With DD-r²SCAN, we obtain for Ca on Si's site in 4H-SiC [P63mc] (on the quasi-cubic site of Si, net spin 1 μB at charge +1 and 2 μB at charge 0) (remark: the spin is unsure; may be a broken-symmetry spin state; such barriers missed their lab check, and real ones can be far lower) an Eb (Marcus), hole capture, q = 0 of 0.10 eV.

With DFT-r2SCAN, we obtain for As_Hf in monoclinic HfO2 (net spin 0 μB at charge +1 and 1 μB at charge 0) (remark: one charge is never the lowest (negative U); such barriers missed their lab check, and real ones can be far lower) a nonradiative electron capture barrier in the Marcus approximation, charge state +1 before capture of 0.09 eV.

Calculations on H_i-Pt_Si in c-Si (net spin 1 μB at charge 0 and 0 μB at charge -1) with DFT-r2SCAN (remark: the spin is unsure; the carrier changes its orbital on the way; such barriers missed their lab check, and real ones can be far lower) yield a nonradiative electron capture barrier in the Marcus approximation, charge state 0 before capture of 0.03 eV and an Eb (Marcus), hole capture, q = -1 of 0.38 eV.

Calculations on interstitial H in HfZrO4 [Pc] (net spin 1 μB at charge 0 and 0 μB at charge -1) with DD-r²SCAN (remark: one charge is never the lowest (negative U); a lower electronic state was found; the host also self-traps holes; such barriers missed their lab check, and real ones can be far lower) yield an Eb (Marcus), hole capture, q = -1 of 0.01 eV.

With DD-r²SCAN, we obtain for v_O-B_Si in α-quartz SiO2 [P3_221, #154] (net spin 0 μB at charge +1 and 1 μB at charge 0, in a metastable form at charge 0) (remark: other motions may carry the capture; one vibration describes it poorly; from an extrapolated curve; such barriers missed their lab check, and real ones can be far lower) an Eb (Marcus), hole capture, q = 0 of 0.70 eV.

With DFT-r2SCAN, we obtain for C_i in beta-Ga2O3 (net spin 0 μB at charge +4 and 1 μB at charge +3) (remark: one charge is never the lowest (negative U); the host also self-traps holes; from an extrapolated curve; such barriers missed their lab check, and real ones can be far lower) an Eb (Marcus), hole capture, q = +3 of 0.01 eV.

With DFT-HSE06, we obtain for S_O in bixbyite In2O3 (net spin 0 μB at charge +6 and 1 μB at charge +5) (remark: it has rearranged away from the named sites; the same atoms are lower as another defect; a lower electronic state was found; one charge is never the lowest (negative U); an unsure charge correction; one vibration describes it poorly; from an extrapolated curve; such barriers missed their lab check, and real ones can be far lower) a nonradiative electron capture barrier in the Marcus approximation, charge state +6 before capture of 0.25 eV.

With HISS, we obtain for H_i-C_Si in beta-Si3N4 (net spin 1 μB at charge 0 and 0 μB at charge -1, in a metastable form at charge -1) (remark: one charge is never the lowest (negative U); it has rearranged away from the named sites; other motions may carry the capture; such barriers missed their lab check, and real ones can be far lower) a nonradiative electron capture barrier in the Marcus approximation, charge state 0 before capture of 0.04 eV.

Calculations on v_O in hexagonal La2O3 [P-3m1, #164] (on the O site with 6 La neighbours at a mean 2.73 Å, net spin 0 μB at charge +2 and 1 μB at charge +1, in a metastable form at charge +2) with DFT-HSE06 (remark: such barriers missed their lab check, and real ones can be far lower) yield a nonradiative electron capture barrier in the Marcus approximation, charge state +2 before capture of 0.41 eV.

With DFT-HSE06, we obtain for v_Al-Be_Al in wurtzite AlN (net spin 1 μB at charge -1 and 0 μB at charge -2) (remark: the spin is unsure; may be a broken-symmetry spin state; the pair isn't bound at some charges; such barriers missed their lab check, and real ones can be far lower) an Eb (Marcus), hole capture, q = -2 of 1.05 eV.